Calculated properties

Task: estimate the GGA-PBEsol result for Ga2PAs in Cm.
Answer: unit-cell parameter a 14.55 Å, unit-cell edge length b 3.912 Å, c-axis length 6.768 Å, volumetric mass density 4.778 g cm⁻³, average nearest-neighbor distance 2.380 Å and β angle of the conventional unit cell 117.7 degrees

Q: What does SevenNet-l3i5 (machine-learned potential) give for ordered Mg0.25Cd0.25Zn0.5O in P-4m2 (1 + 1 superlattice)?
A: The K_0 is 118 GPa.

Q: What does GW (G₀W₀@PBEsol) give for ordered Ba0.5Sr0.5TiO3 in P4/mmm (1 + 1 superlattice)?
A: The calculated bandgap energy is 3.3 eV.
In experiments on Ba0.5Sr0.5TiO3 (alloy, Pm-3m), the optical gap is 3.2 eV (film, spin-coated at 8000 rpm on Si, annealed at 850 C, Tauc plot from reflectance).

Q: What does LDA give for ordered CuTa0.5Nb0.5O3 in R32 (2 + 2 superlattice) (remark: doubtful)?
A: The harmonic mean of the directional hole effective masses is 2.817 m₀.

Task: estimate the LAK result for Si3CSn2 in Cm.
Answer: DOS within ~0.4 eV of E_F 0.322 states/eV per atom

Task: estimate the WC result for ordered HgTe0.5Se0.5 in P3m1 (3 + 3 superlattice).
Answer: mean atomic volume 32 Å³ per atom

Q: What does GGA-PBE give for ScGaInN3 in Pc (2 + 2 superlattice) (remark: doubtful: the cell isn't fully relaxed)?
A: The ΔH_f is -0.6 eV atom⁻¹.

Q: What does PW91 give for SnSb in P6/mmm (1 + 1 superlattice)?
A: The DOS within ~0.4 eV of E_F is 0.544 states/eV per atom.

Task: estimate the PBE+D3(BJ) result for a 2D sheet of HfSTe (two layers, parallel, Te over S).
Answer: unit-cell parameter a 3.750 Å, average nearest-neighbor distance 2.653 Å, thickness between the outermost atoms 10.11 Å and interlayer separation d (center to center) 6.875 Å

Q: What does PET-OMat-S (machine-learned potential) give for AlVO4 in P63mc?
A: The mean atomic volume is 22 Å³ per atom.

Q: What does r2SCAN+D3(BJ) give for a 2D sheet of ordered In0.5Ga0.5Se (two layers, turned 180°, Se over In)?
A: The calculated bandgap energy is 1.4 eV.

Task: estimate the optB88-vdW result for LaYGe4 in P6/mmm (1 + 1 superlattice).
Answer: DOS within ~0.4 eV of E_F 0.502 states/eV per atom

Q: What does rev-vdW-DF2 give for ordered GeSe0.5S0.5 in Pmc21?
A: The mean atomic volume is 22 Å³ per atom.

Q: What does PW91 give for YAlSi in Cmcm (remark: doubtful: it includes the strain energy of another functional's geometry)?
A: The ΔH_f is -0.6 eV atom⁻¹.

Task: estimate the Stillinger-Weber (force field) result for ordered Cd0.5Hg0.5S0.5Te0.25Se0.25 in Pm (1 + 1 superlattice).
Answer: G_VRH 25.25 GPa, E_VRH 65.52 GPa, VRH Poisson's ratio 0.298, longitudinal acoustic velocity (polycrystalline average) 3.611 km s⁻¹, polycrystalline transverse sound velocity 1.939 km s⁻¹ and Debye temperature derived from elastic moduli 213.0 K

Task: estimate the GGA-PBE result for HCdOCl in P63mc.
Answer: conduction-band effective mass 0.32 m₀

Task: estimate the LDA result for a 2D sheet of CdCl2 (two layers, parallel, Cl over Cl).
Answer: VBM depth below vacuum 8.1 eV

Task: estimate the HSE06@PBE result for a 2D sheet of SnSb2Te4 (two layers, parallel, Te over Sb).
Answer: E_vac − E_CBM 4.1 eV

Task: estimate the MACE-MPA-0+D3(BJ) (machine-learned potential) result for Ba2CuO2Br in R-3m.
Answer: ΔH_f -2.2 eV atom⁻¹

Task: estimate the GGA-PBEsol result for Ti2CoCu in P4/nmm.
Answer: DOS within ~0.4 eV of E_F 0.980 states/eV per atom, spin polarization near the Fermi level -25.40 % and largest on-site spin moment 1.252 μB

Q: What does optB88-vdW give for a 2D sheet of WS2 (two layers, parallel, S over W)?
A: The interlayer binding energy E_b of the two sheets is 0.414 J/m^2.

Task: estimate the r²SCAN result for LaPd2Sb2 in P4/nmm.
Answer: DOS within ~0.4 eV of E_F 0.387 states/eV per atom

Q: What does HSE give for B2PSb in R3m?
A: The calculated bandgap energy is 1.0 eV.

Task: estimate the PET-OMat-S (machine-learned potential) result for ordered Al0.5Ga0.5P0.75As0.25 in Amm2 (1 + 1 superlattice).
Answer: mean atomic volume 22 Å³ per atom